Computed values

Mo(PF3)6 adsorbed on Mo(110); detailed balance with unit sticking on optB88-vdW//rev-vdW-DF2 (remark: the same calculation in rev-vdW-DF2 missed its lab check on binding energies); log10 of the desorption rate constant in s⁻¹ (200 °C): 12.1; log10 of the desorption rate constant in s⁻¹ (300 °C): 13.1; log10 of the desorption rate constant in s⁻¹ (400 °C): 13.8
cyclo[CH2CH2CH2CH2CHCH] adsorbed on Si-terminated C54-TiSi2(111); detailed balance with unit sticking on r²SCAN+rVV10//rev-vdW-DF2 (remark: the same calculation in rev-vdW-DF2 missed its lab check on binding energies); log10 of the desorption rate constant in s⁻¹ (200 °C): 8.8; log10 of the desorption rate constant in s⁻¹ (300 °C): 10.3; log10 of the desorption rate constant in s⁻¹ (400 °C): 11.4
SiF2I2 adsorbed on Si-terminated hexagonal MoSi2(10-11); detailed balance with unit sticking on r²SCAN+rVV10//rev-vdW-DF2 (remark: the same calculation in rev-vdW-DF2 missed its lab check on binding energies); log10 of the desorption rate constant in s⁻¹ (200 °C): 11.7; log10 of the desorption rate constant in s⁻¹ (300 °C): 12.5; log10 of the desorption rate constant in s⁻¹ (400 °C): 13.1
CO2 adsorbed on the Ru(0001) surface; detailed balance with unit sticking on rev-vdW-DF2 (remark: this method missed its lab check on binding energies); log10 of the desorption rate constant in s⁻¹ (200 °C): 10.9; log10 of the desorption rate constant in s⁻¹ (300 °C): 11.8; log10 of the desorption rate constant in s⁻¹ (400 °C): 12.4
cyclo[CH(CH3)CH2CH2CH2CH2] surface species on iridium (211); detailed balance with unit sticking on r²SCAN+rVV10//rev-vdW-DF2 (remark: the same calculation in rev-vdW-DF2 missed its lab check on binding energies); log10 of the desorption rate constant in s⁻¹ (200 °C): 5.0; log10 of the desorption rate constant in s⁻¹ (300 °C): 7.0; log10 of the desorption rate constant in s⁻¹ (400 °C): 8.4